According to DFT (PBEsol), ordered In₀.₅Al₀.₅P in P3m1 (-2.25% [0001] uniaxial strain, lateral dimensions fixed) has an energy relative to the unstrained cell of 5.657 meV/atom and a uniaxial stress, positive in tension of -3.559 GPa.